Q: What does LAK on r²SCAN geometries give for Zn-site-doped InGaZnO$_{4}$ (R3m, Sn/(Sn + Zn) = 4 at.%, N_Sn = 4.9×10²⁰ cm⁻³) (crystal with Ga and Zn in separate layers, periodic array of neutral dopants, at the undoped r2SCAN lattice, no spin-orbit coupling) (remark: not checked against measurements)?
A: The unfolded spectral weight at the Fermi wave vector k$_{F}$ is 65 %, the site-projected band weight on Sn (Fermi surface) is 7.8 % and the wavefunction weight of the undoped band on the replaced atom at k$_{F}$ is 0.3 %.

Task: estimate the r²SCAN on r²SCAN+rVV10 geometries result for 2H-MoTe$_{2}$:Sb (P63/mmc, [Sb] = 2.6×10²⁰ cm⁻³, 1% of Te sites) (bulk layered crystal, periodic array of neutral dopants, at the undoped r2SCAN+rVV10 lattice, no spin-orbit coupling) (remark: not checked against measurements).
Answer: unfolded spectral weight at the Fermi wave vector k$_{F}$ 65 %, site-projected band weight on Sb (Fermi surface) 6.7 % and wavefunction weight of the undoped band on the replaced atom at k$_{F}$ 0.3 %